Simulation summary

Formula & Case & Functional & Remark & Length of the shortest cobalt–cobalt bond [angstrom] & Largest bonded Co–Co distance [angstrom] & Interatomic distance of the Co-Cl bond (substrate to adsorbate) [angstrom] \\
\hline
pristine Co(0001) & surface Co atom (bonded to 9 Co, and to Cl of the adsorbate; 0.1 Å above the adsorbate-free surface's top heavy atom; one of 6 alike) beside reacted BCl3 (split into BCl (on Co) and 2 × Cl (on Co)), at a coverage of 1.19/nm² & r²SCAN+rVV10 & other products may be lower & 2.41 & 2.55 & 2.33 \\